First-principles data

β-Si3N4(0001) with 6.0 NH2/nm² and 6.0 NH/nm², gain peak (mostly the symmetric C-H stretch of CH3 bonded to Si) in the infrared difference spectrum (after less before, reacting groups only, field normal to the surface, 20 cm-1 line width) of the step N-H* + SiMe3(NMe2) → N-SiMe2(NMe2)* + CH4, in-plane cell area of 1.5 nm² by r2SCAN+rVV10 (remark: not checked against measurements; the product may have lower forms) -> IR intensity gained per cell (single-line equivalent at equal height) 8.0 km/mol
TaN (P-6m2), Al migration by the vacancy mechanism, on N's site, paired with a vacancy of N by RPBE on r2SCAN geometries (remark: the same calculation in r2SCAN missed its lab check; may not be converged with the cell's size; an upper bound) -> diffusion activation energy at constant vacancy concentration 2.92 eV
bare (110) face of tungsten, reaction Ru(tmm)(CO)3 → Ru(tmm)(CO)2* + CO* (Ru(tmm)(CO)3 = tricarbonyl(trimethylenemethane)ruthenium) at a full inhibitor layer of butylphosphonic acid (bound by BuPO3H2 → PC4H10O3* + ½ H2; 5.4 per nm²), 1.48 nm² supercell, gas pressure 10 Pa by transition-state theory on optB88-vdW//r2SCAN+rVV10 (remark: not checked against measurements; from a constrained structure, not a true saddle; the inhibitors move aside, over an unknown barrier; with estimated vibrations) -> log10 of the first-order rate constant for reaction of the adsorbed species, in s⁻¹, at 250 °C -72.1
gas-phase reaction AlEt3(CO) → AlEt3 + CO by r2SCAN-D4//PBE0-D3(BJ) (remark: this method missed its lab check) -> BDE at 298 K 44.0 kJ/mol
amorphous SiO2 surface with an OH density of 4.1 nm⁻², (cyclopentadienyl)tris(dimethylamido)hafnium adsorbed on a full inhibitor layer of methanesulfonic acid (bound by MeSO3H + OH* → CH3SO3* + H2O; 3.4 per nm²), 1.45 nm² supercell, gas pressure 10 Pa by transition-state theory on HSE06-D3(BJ)//r2SCAN+rVV10 (remark: not checked against measurements; one patch of a glass that a learned potential made; the slab has a lower form; with estimated vibrations) -> base-10 logarithm of the equilibrium fractional coverage of the intact adsorbate at 250 °C, without reactions -8.0
fluorine incorporated in place of oxygen in an amorphous In-Ga-O network (In-to-Ga ratio of 1 to 1), O site, first coordination shell in the undefected structure: 2 Ga (1.88, 1.93 Å) + 1 In (2.17 Å) by HISS (remark: a learned potential made the glass; not checked against measurements; one site in one model; includes a lasting rearrangement of the glass) -> (+1/−1) thermodynamic transition level below the conduction band edge -0.83 eV
alpha-Al2O3 (R-3c), interstitial C, net spin 1 μB at charge +3 and 0 μB at charge +2 by HISS (remark: the same atoms are lower as another defect; such values missed their lab check) -> FWHM at 0 K of the luminescence from electron capture by a centre of charge +3 0.72 eV
rhenium diffusion along the Σ5 (210)[001] symmetric tilt grain boundary in fcc iridium by PBEsol (remark: the same calculation in r2SCAN missed its lab check) -> energy barrier for migration along [001] of the pair formed by Re on an Ir site and an Ir vacancy 2.07 eV, energy barrier for migration along [1-20] of the pair formed by Re on an Ir site and an Ir vacancy 2.23 eV, activation energy for migration of the Re interstitial or interstitialcy along [001] 1.68 eV, activation energy for migration of the Re interstitial or interstitialcy along [1-20] 1.93 eV